GaAs, Si atom occupying an As lattice site paired with an O atom occupying an As lattice site, charge -1, spin 1/2, about C1 symmetry, nucleus: As with 4 Ga at 2.44 to 2.47 Å, 2.47 Å from the atom with the most spin
functional: r²SCAN on HSE06 geometries
remark: this charge is never the stable one; the sign means little, as η is near 1
quadrupole coupling eQVzz/h of ⁷⁵As: -16.6 MHz